At the r2SCAN on r2SCAN+rVV10 geometries level, a C atom (in CH3O3S; bonded to 3 H and S) of reacted MeSO3H (split into CH3O3S (on Ru) and H (on O)) on 0.25 ML O(hcp)/Ru(0001)-(2×2) (areal coverage of 0.99 per square nanometer) (remark: other products may be lower) shows a Bader charge on C in the ground state of -0.21 e.

At the PBE0-D3(BJ)//ωB97X-D3(BJ) level, the gas-phase dissociative ionization e⁻ + SrCp2 → SrCp⁺ + Cp + 2 e⁻ (remark: not checked against measurements) shows a reaction threshold energy from thermochemistry at 0 K of 8.57 eV.

At the ωB97M-V//ωB97X-D3(BJ) level, the gas-phase dissociation Ta(NtBu)(NEtMe)3⁺ → Ta(NEtMe)3 + NtBu⁺ (rearranged) (remark: not checked against measurements) shows an energy change on dissociation at 0 K of 5.24 eV.

According to HSE06 + Boltzmann transport with a constant mean free path, Li$_2$PtSb (#216) (r2SCAN lattice parameters and atomic positions) (remark: not checked against measurements) has a three-axis-averaged transverse orbital Δρ/ρ(0) at Bℓ = 100 T nm (ℓ the mean free path) of 0.53 %, a three-axis-averaged transverse orbital Δρ/ρ(0) at Bℓ = 1000 T nm (ℓ the mean free path) of 18 %, a relative resistivity change from orbital motion in a longitudinal magnetic field, averaged over three axes at Bℓ = 100 T nm of 0.53 % and a relative resistivity change from orbital motion in a longitudinal magnetic field, averaged over three axes at Bℓ = 1000 T nm of 16 %.

At the dielectric-dependent range-separated hybrid r2SCAN level, Sb adsorbed on free-standing monolayer 1T-PtS$_2$ (remark: such values missed their lab check) shows a donor level (+/0) above E$_v$ of 1.16 eV, a donor level (+/0) below E$_c$ of 2.00 eV, a vacuum-aligned ε(+1/0) of -6.10 eV, an acceptor level (0/-) above E$_v$ of 1.85 eV, an acceptor level (0/-) below E$_c$ of 1.31 eV and a vacuum-aligned ε(0/-1) of -5.42 eV.

At the r2SCAN ΔSCF on r2SCAN+rVV10 geometries level, a C atom (bonded to H and 2 C; one of 3 alike) of gaseous tris(acetylacetonato)cobalt (Co(acac)3) (free molecule) shows a C 1s core ionization energy (vacuum-level reference, calibrated using one measured peak) of 289.17 eV, a C 1s CLS relative to C coordinated to 4 H in an isolated CH$_4$ molecule of -1.67 eV, a C 1s BE shift, initial-state part (reference: C bonded to 4 H in gas-phase CH$_4$) of 0.00 eV and a final-state relaxation contribution to the C 1s chemical shift from carbon bonded to 4 hydrogen atoms in the free CH$_4$ molecule of -1.67 eV.

At the r2SCAN+rVV10 level, wurtzite AlN alloyed with In at 8.33% of the cation sites ((0001) thin film under -1% biaxial strain, one quasirandom Al$_{44}$In$_4$N$_{48}$ supercell) (remark: not checked against measurements) shows a static dielectric constant perpendicular to c at fixed strain of 7.91 and a κ$_{33}$ (static, fixed strain) of 9.28.

According to RPBE//r2SCAN+rVV10, the reaction SnCl3* + F* + SiCl4(g) → SnCl4* + SiFCl3(g) at a top Sn atom (originally bonded to 6 F) on (001) surface of SnF$_4$ (1.65 nm² supercell) (remark: not checked against measurements; a state may be metastable) has a ligand-uptake reaction energy of -0.35 eV.

According to r2SCAN+rVV10, wurtzite Al$_{0.67}$Sc$_{0.33}$N alloyed with La at 8.33% of the cation sites ((0001) thin film under -1% biaxial strain, one quasirandom Al$_{28}$Sc$_{16}$La$_4$N$_{48}$ supercell) has a volume/cation of 24.25 Å3, an axial ratio c/a of 1.564, a ū (cell-averaged internal parameter) of 0.3914 and an average in-plane stress (positive = tensile, negative = compressive) of -2.7 GPa.

At the rev-vdW-DF2 on r2SCAN+rVV10 geometries level, one Ar atom in TiO$_2$ in the amorphous state (remark: not checked against measurements; a learned potential made the glass; in some cells the gas only turns or shifts at the saddle, or the barrier is only a lower bound for its path, or a lower path may be missing, or what the saddle joins is unconfirmed, or the top is approximate, as no saddle converged) shows a median percolation barrier for permeation through 5 glass cells, each measured from the free gas of 4.09 eV and a median E$_a$ for diffusion (highest transition state on the easiest route through the glass vs. the most stable site, n = 5 cells) of 3.09 eV.

According to transition-state theory on ωB97M-V//r2SCAN+rVV10, the reaction Ru(dmbd)(CO)3 → Ru(dmbd)(CO)2* + CO (Ru(dmbd)(CO)3 = tricarbonyl(2,3-dimethylbutadiene)ruthenium) at a full inhibitor layer of acetic acid (bound by AcOH + NH2* → C2H3O2* + NH3; 4.3 per nm²) on NH$_2$/NH-terminated amorphous Si$_3$N$_4$ (4.3 NH$_2$/nm², 4.3 NH/nm²) (10 Pa gas pressure, 1.16 nm² cell) (remark: not checked against measurements; a spectator ligand has slipped on or left its metal; its edge-sharing tetrahedra may be unusually reactive; one patch of a glass that a learned potential made; the slab has a lower form; with estimated vibrations) has a common logarithm of the net per-site reaction rate in s⁻¹ at 150 °C, competition from other reactions ignored of -22.3, a common logarithm of the net per-site reaction rate in s⁻¹ at 250 °C, competition from other reactions ignored of -18.1 and a common logarithm of the net per-site reaction rate in s⁻¹ at 350 °C, competition from other reactions ignored of -15.2.

According to ωB97M-V//ωB97X-D3(BJ), the gas-phase protolysis SiHCl3 + H2O2 → SiCl3OOH + H2 (remark: this method missed its lab check on activation energies) has a singlet TS enthalpy relative to isolated reactants (T = 298 K) of 136.2 kJ mol⁻¹.

According to RPBE//rev-vdW-DF2, the reaction Al(CH3)Cl* → Al(CH3)* + Cl* on Co(0001) has an intrinsic activation energy of the surface step, from the adsorbed reactant of 0.06 eV.

According to PBE0-D3(BJ) on r2SCAN+rVV10 geometries, the reaction Hf-O + CH3OH → Hf-OCH3 + H-O of one molecule with one Hf-O bond in HfO$_2$ in the amorphous state (one 2.25 Å bond screened for low product energy, nearest neighbours 6 O for the attacked Hf and 3 Hf for the leaving O, whose remaining bonds lie 106° and 140° from this one) (remark: a learned potential made the glass; the molecule splits at another bond first; the attacked bond doesn't fully break) has a calculated E$_g$(Γ) of the product cell of 6.46 eV.

According to scalar-relativistic r2SCAN, the isolated neutral Mn–Ge diatomic system (lowest-energy electronic solution found) has an E(HOMO) at a distance of 0.6 Å of -5.18 eV, an E(HOMO) at a distance of 0.7 Å of -4.93 eV, an E(HOMO) at a distance of 0.8 Å of -4.34 eV, an E(HOMO) at a distance of 0.9 Å of -4.03 eV, an E(HOMO) at a distance of 1 Å of -3.97 eV and an E(HOMO) at a distance of 1.1 Å of -3.46 eV.

According to LAK, O vacancy in amorphous Al$_2$O$_3$ stack with Pt(111) electrodes (3.2 angstrom from the electrode's outer atomic plane at interface no. 1, inside non-crystalline Al$_2$O$_3$, bonding partners 3 Al, 9.9×10¹³ per square centimetre) (remark: one site in one model; the defect moves or rebonds away from this site; includes a wider rearrangement of the stack; run without spin; not checked against measurements) has a ΔE$_f$ at the gate-electrode Fermi level, O$_2$ molecules as reference of 3.16 eV, a scavenging energy for moving this site's O to an interstitial site inside the electrode (negative = favourable) of 4.04 eV and a ΔE$_{seg}$ of O from this site to the nearer interface (negative = favourable) of 2.24 eV.

According to HSE06 on r2SCAN geometries, a Zn atom (bonded to 5 O; 3.74 Å from the defect) at an O vacancy (charge +2; the missing O was bonded to 2 Ga and 1 Zn; nearest metals Ga at 1.8 Å, Zn at 2.0 Å, Ga at 2.7 Å, Zn at 3.0 Å and Zn at 3.5 Å) in amorphous In-Ga-Zn oxide (In:Ga:Zn = 1:3:6) (remark: such values missed their lab check; a learned potential made the glass; includes a lasting rearrangement of the glass) has a QCC C_Q for Zn-67 of 32.2 MHz.

According to RPBE//rev-vdW-DF2, Co/Si-terminated CoSi$_2$(110) with adsorbed SiCl$_2$N(CH$_3$)$_2$ (remark: the same calculation in rev-vdW-DF2 missed its lab check) has a formation energy relative to CH$_4$(g), NH$_3$(g), SiH$_4$(g), HCl(g) and H$_2$(g) of 0.35 eV.

According to RPBE, cluster of 6 Ru atoms on W(110) (adsorbed without reacting with the surface) (remark: the same calculation in r2SCAN+rVV10 missed its lab check) has an energy of the heaped or upright form less the flat-lying form of 2.57 eV.

At the transition-state theory on HSE06-D3(BJ)//r2SCAN+rVV10 level, the reaction O-AlMe(OiPr)* → O-AlHMe* + Me2C=O (β-hydride elimination; following O-H* + AlMe2(OiPr) → O-AlMe(OiPr)* + CH4; the grafted Al is bonded to one O and one OH of the surface) on α-Al$_2$O$_3$(0001), hydroxylated, 15.3 bridging OH groups/nm² (1.37 nm² supercell) (remark: not checked against measurements; a lower path may exist; the products lie above the transition state) shows a log10 of the rate constant in s⁻¹ at 100 °C of -17.3, a log10 of the rate constant in s⁻¹ at 200 °C of -10.7, a log10 of the rate constant in s⁻¹ at 300 °C of -6.5 and a log10 of the rate constant in s⁻¹ at 400 °C of -3.5.

At the PBE0-D3(BJ) level, the gas-phase reaction Zn(acac)2(AsH3) → Zn(acac)2 + AsH3 (acac: acetylacetonato) (remark: not checked against measurements; a ligand is only loosely held) shows a bond dissociation enthalpy at 298 K of 12.6 kJ mol⁻¹ and a reaction entropy at a temperature of 298 K and a pressure of 1 bar of 109 J/(mol K).

At the PBEsol level, L12 zirconium trialuminide (#221) (r2SCAN lattice parameters and atomic positions) shows a ⟨v$_F$⟩ of 8.70 ×10⁵ m/s.

According to HSE06, fluorine interstitial (F_i) in amorphous In-Ga oxide with In:Ga = 1:2 (site of a twofold-coordinated fluoride anion at charge -1, F–Ga and F–In distances of 2.00 and 2.17 Å respectively, Fermi energy at the conduction band edge, with respect to ½F$_2$) (remark: a learned potential made the glass; not checked against measurements; one site in one model) has a charged-state formation energy (q = -1) of -2.88 eV.

At the rev-vdW-DF2 level, SiI$_2$CH$_3$* → CH$_3$* + SiI$_2$* on Si-terminated NbSi$_2$(10$\bar{1}$2) (remark: not checked against measurements; the surface itself rearranges) shows a ΔE$_r$ (each adsorbed species calculated separately) of -0.08 eV.